S-modified Mo(100) (1.3 S nm⁻² added to the bare surface), recoil ejection of Mo from the surface, Mo given momentum along the outward surface normal, 9 Mo-Mo and 1 Mo-S bonds to the rest of the surface, Δz = 1.42 Å below the highest atom, 0.79 nm² cell, 0 K / r²SCAN molecular dynamics (remark: not checked against measurements; r2SCAN probably overstates the slab's magnetism) / outward kinetic energy of escaped molybdenum (estimated, 7.485 eV recoil) 0.14 eV / outward kinetic energy of escaped molybdenum (estimated, 7.897 eV recoil) 0.54 eV / outward kinetic energy of escaped molybdenum (estimated, 9.544 eV recoil) 2.18 eV